First-principles data

1. ZrSe4 in P2_1/m: r2SCAN+rVV10 ρ 5.16 g/cm^3, energy above the convex hull of competing phases 40 meV/atom, E_coh per atom 4.31 eV/atom
2. Co3WN5 in P3m1: DFT-r2SCAN total magnetic moment per atom 0.04 Bohr magnetons per atom
3. CuO in C2/c: r2SCAN+U energy above the convex hull of competing phases 46 meV/atom
4. CaCu3HfTc3O12 in R-3: DFT-HSE06 theoretical band gap 1.92 eV
5. CaS in P4/nmm, spin polarisation off: DFT-r2SCAN ΔHf -1.96 eV/atom [measured: CaS (cubic, Fm-3m): formation enthalpy -482 kJ/mol]
6. Mn2PdSi (311) in Fm-3m: DFT-r2SCAN (remark: perhaps lowered by a distortion) surface energy 1.62 J m-2
7. Mn6WO12 in R-3: DFT-r2SCAN shear modulus of elasticity 86 GPa, Young modulus 222 GPa
8. V2HF3 in Amm2: DFT-r2SCAN shear modulus of elasticity 34 GPa, Young modulus 91 GPa
9. Ta3MoS8 in Cm: r2SCAN+rVV10 largest local moment 0.32 Bohr magnetons, saturation magnetization 0.00 T, spin polarization ratio at the Fermi energy (absolute value) 0.00 %, energy by which FM order is favored over the best competing order -33 meV per magnetic atom
10. MgBe3O4 in Cmc2_1: DFT-HSE06 Young's modulus calculated with HSE06 314 GPa, elastic shear modulus μ at the HSE06 level 127 GPa, Heyd–Scuseria–Ernzerhof (HSE06) bulk modulus B 201 GPa, specific modulus 99.7 GPa cm³/g
11. Ti5BAs3 in P6_3/mcm: DFT-r2SCAN ΔHf -1.00 eV/atom
12. Tl4TiO4 in C2/m: DFT-r2SCAN theoretical lowest direct bandgap 1.52 eV
13. Rh2Si2Se in P2_1: r2SCAN+rVV10 ρ 6.51 g/cm^3, energy above the convex hull of competing phases 60 meV/atom, E_coh per atom 5.49 eV/atom, Fermi-level density of states 0.23 per eV per atom
14. SnIrS4 in Pbcm: DFT-r2SCAN ΔHf -0.50 eV/atom
15. LaAgSb2O5 in P2_1/c: r2SCAN+rVV10 total magnetic moment per atom 0.00 Bohr magnetons per atom
16. CdFe4V2O12 in Cmce: r2SCAN+U mean atomic volume 12.2 Å^3/atom
17. ScTiFe3Si in P6_3mc, double counting: fixed, bands: pbesol, kelvin: 600: PBEsol+DMFT at 600 K with a fixed double counting, paramagnetic Eg (DMFT, paramagnetic) 0.0 eV, DMFT mass enhancement 2.41, Sommerfeld coefficient γ per formula unit from DMFT 103.3 mJ/(mol K²), max. long-lived local moment mz (DMFT, PM phase) 0.98 Bohr magnetons, max. local √⟨m_z²⟩ (DMFT) 1.98 Bohr magnetons
18. MgCrRu2 in Fm-3m: DFT-r2SCAN ΔHf 0.12 eV/atom
19. CoPb in P4/nmm: DFT-r2SCAN ρ 10.53 g/cm^3, energy above the convex hull of competing phases 29 meV/atom, E_coh per atom 3.74 eV/atom, Fermi-level density of states 0.57 per eV per atom
20. HfMoO4 in I4_1/a: r2SCAN+U total magnetic moment per atom 0.33 Bohr magnetons per atom
21. Ti6CuGa in Pmna: DFT-r2SCAN ρ 5.55 g/cm^3, energy above the convex hull of competing phases 14 meV/atom, E_coh per atom 4.56 eV/atom, Fermi-level density of states 0.91 per eV per atom
22. YPtB in P2_13: DFT-r2SCAN ΔHf -0.95 eV/atom
23. MgZn2Te3 in P3_1: r2SCAN+rVV10 theoretical band gap 2.12 eV
24. Nd2Pd3Sb4 in Pnma: r2SCAN+rVV10 mean atomic volume 23.2 Å^3/atom